First-principles data

According to r²SCAN+rVV10, ordered SrSe0.75S0.25 (space group R-3m) has a highest phonon frequency of 263 cm-1, a highest longitudinal phonon frequency at gamma of 263 cm-1, a mean phonon frequency of 131 cm-1, a Debye temperature of the mean phonon frequency of 250 K, a widest phonon gap of 0 cm-1 and a zero point energy of 24.3 meV/atom.
According to r²SCAN, NdIr2B2 (space group Fddd) has a highest phonon frequency of 811 cm-1.
At the r²SCAN+U level, Ba3Mn2HfO9 (space group P6_3/mmc) shows a highest phonon frequency of 788 cm-1, a mean phonon frequency of 324 cm-1, a Debye temperature of the mean phonon frequency of 622 K, a widest phonon gap of 28 cm-1, a zero point energy of 60.3 meV/atom and an isochoric specific heat at 298 K of 0.353 J/(g K).
According to r²SCAN, BaCaSn (space group Pnma) has a highest phonon frequency of 178 cm-1, a highest longitudinal phonon frequency at gamma of 178 cm-1, a mean phonon frequency of 101 cm-1, a Debye temperature of the mean phonon frequency of 194 K, a widest phonon gap of 32 cm-1 and a zero point energy of 18.8 meV/atom.
At the r²SCAN+rVV10 level, MgSb2S4 (space group C2/m) shows a highest phonon frequency of 360 cm-1, a highest longitudinal phonon frequency at gamma of 360 cm-1, a mean phonon frequency of 194 cm-1, a Debye temperature of the mean phonon frequency of 371 K, a widest phonon gap of 0 cm-1 and a zero point energy of 36.0 meV/atom.
According to r²SCAN+U, TiSnNbO6 (space group P-31c) (remark: may be too low, without LO-TO splitting) has a highest phonon frequency of 638 cm-1.
At the r²SCAN level, Nb4Ni2N (space group Fd-3m) shows a highest phonon frequency of 588 cm-1, a mean phonon frequency of 241 cm-1, a Debye temperature of the mean phonon frequency of 463 K, a widest phonon gap of 255 cm-1, a zero point energy of 44.9 meV/atom and an isochoric specific heat at 298 K of 0.304 J/(g K).
According to r²SCAN, fcc Rh has a highest phonon frequency of 242 cm-1, a mean phonon frequency of 172 cm-1, a Debye temperature of the mean phonon frequency of 330 K, a widest phonon gap of 0 cm-1, a zero point energy of 32.0 meV/atom and an isochoric specific heat at 298 K of 0.228 J/(g K). Experiment gives it a Debye temperature of 480 K (fcc).
According to r²SCAN, Ba3SmRu2O9 (space group P63/mmc) (remark: has imaginary modes) has a highest phonon frequency of 797 cm-1.
At the r²SCAN level, NaCaAlF6·H2O (space group P21/c) shows a highest phonon frequency of 3674 cm-1, a highest longitudinal phonon frequency at gamma of 3674 cm-1, a mean phonon frequency of 546 cm-1, a Debye temperature of the mean phonon frequency of 1047 K, a widest phonon gap of 1843 cm-1 and a zero point energy of 101.5 meV/atom.
According to r²SCAN+rVV10, Bi2Ge3Te6 (space group R3m) (remark: may be too low, without LO-TO splitting) has a highest phonon frequency of 188 cm-1.
At the r²SCAN level, La4N2Se2S (space group C2/m) shows a highest phonon frequency of 597 cm-1, a highest longitudinal phonon frequency at gamma of 597 cm-1, a mean phonon frequency of 194 cm-1, a Debye temperature of the mean phonon frequency of 371 K, a widest phonon gap of 33 cm-1 and a zero point energy of 36.0 meV/atom.